Nb2WSi2 (space group P4/mbm, tetragonal), (100) facet, 9.8 Å film | r²SCAN+SOC | electron work function 4.40 eV
Pd6NiIn5 (space group Immm, orthorhombic), (001) facet, 12.9 Å film | PBEsol | electron work function 4.47 eV
B4PAs2Sb (space group Cm, monoclinic), (010) facet, 5.1 Å film | r2SCAN (remark: doubtful) | electron work function 5.61 eV
YSc2Pd3 (space group P4/mmm, tetragonal), (110) facet, 7.1 Å film | HSEsol | electron work function 3.49 eV